First-principles data

Compound; Space group; Case; experiment; Method; Result
(110)-oriented AgAuTe surface; C2/m; -; -; DFT-r2SCAN; surface energy σ 0.28 J m-2
AgMo7Se16; Cm; -; -; r2SCAN+rVV10; "D_calc 6.69 g/cm^3; energy relative to competing phases 141 meV per atom; crystal binding energy relative to isolated atoms 4.21 eV/atom"
Ti6In2O; C2/m; -; -; DFT-r2SCAN; "D_calc 6.04 g/cm^3; energy relative to competing phases -27 meV per atom; crystal binding energy relative to isolated atoms 4.81 eV/atom; DOS at the Fermi level 0.47 per eV per atom"
vysotskite (palladium sulfide); -; -; formation enthalpy = -18 kcal/mol, or -0.39 eV/atom (298 K); DFT-r2SCAN; E_f -0.47 eV/atom
TiV2C2; Immm; interstitial Be; -; DFT-r2SCAN; "Eb of one added Be atom -1.45 eV; relaxation volume of one Be interstitial 4.9 Å3; change in total cell magnetisation on addition of one beryllium atom 0.00 μB"
(110)-oriented ZrNbN surface; P4/nmm; -; -; DFT-r2SCAN; work function Φ 3.70 eV
Mg4Sb2O9; P-3c1; -; -; DFT-HSE06; calculated energy band gap 4.81 eV
CaIrO3; Cmcm; (130) surface; -; RPBE; H adsorption energy (RPBE) -0.72 eV
BaBi2S4; P-6; -; -; r2SCAN+rVV10; "D_calc 6.02 g/cm^3; energy relative to competing phases -60 meV per atom; crystal binding energy relative to isolated atoms 3.89 eV/atom"
DyMgCo; Cmcm; -; -; DFT-r2SCAN; E_f -0.13 eV/atom
Zn3Te2Se; Imm2; -; -; DFT-r2SCAN; "elastic shear modulus 27 GPa; Young's modulus E 69 GPa"
(010)-oriented CdGaON surface; Pca2_1; -; -; r2SCAN+rVV10; surface energy σ 1.20 J m-2